First-principles data

Within r2SCAN, Ba2YMn3O7 (Pmmm, No. 47) is found to have a growth of the moments for 1% more volume of 0.40 %.